Computed values

| Formula | Space group | System | Method | Remark | Result |
|---|---|---|---|---|---|
| CaNiO2 | Cmcm | - | r²SCAN | - | magnetization M 0.00 μB per atom |
| CdCu₂S₂Se₂Si | Fmm2, no. 42 | pressurized to 0.5 GPa | SevenNet-l3i5 (machine-learned potential) | - | lowest optical phonon frequency at Γ (imaginary shown as negative) 47.81 1/cm |
| IrPd₇ | Fm3̄m, no. 225 | - | HISS | - | volume 14.7 Å3/atom |
| AsPdSb | Pmn2₁, no. 31 | +1.6% isotropic strain within the (001) plane | optB88-vdW | - | lowest optical phonon frequency at Γ (imaginary shown as negative) 75.99 1/cm |
| Al₅Si₃ | Cmmm, no. 65 | lattice parameters set to Ga₃Al₅ values | HISS+SOC | doubtful: it relaxed to a cell whose proportions differ from the given one's by over 8% | electronic DOS in a window of about ±0.2 eV centered on the Fermi energy 0.365 states/eV per atom |
| CuGaHg₂STe₃ | Cm, no. 8 | +3.6% isotropic strain within the (001) plane | PET-OMAD-S+D3(BJ) (machine-learned potential) | - | lowest optical phonon frequency at Γ (imaginary shown as negative) 31.22 1/cm |
| Ba₂LuO₆P | Fm3̄m, no. 225 | - | LDA | doubtful | harmonic average of the effective mass of holes over crystal directions 1.821 m0 |
| BaF₆W | R3̄m, no. 166 | - | r²SCAN | doubtful: the gap is so narrow that the bands may be inverted | harmonic average of the effective mass of holes over crystal directions 2.417 m0 |
| N₆RuW₅ | P6̄m2, no. 187 | - | MACE-MPA-0 (machine-learned potential) | - | lowest optical phonon frequency at Γ (imaginary shown as negative) -129.7 1/cm |
| AuBrClINa₄ | P2/m, no. 10 | - | r2SCAN+D4 | - | static dielectric constant κ 7.0 |
| Nb₂PdTe₆ | C2/m, no. 12 | - | r2SCAN+rVV10 | - | enthalpy of formation -0.48 eV per atom |
| Al5N2P2Sb | R3m | +0.75% uniaxial strain along [11-20] | r2SCAN+SOC | doubtful | electronic DOS in a window of about ±0.2 eV centered on the Fermi energy 0.170 states/eV per atom |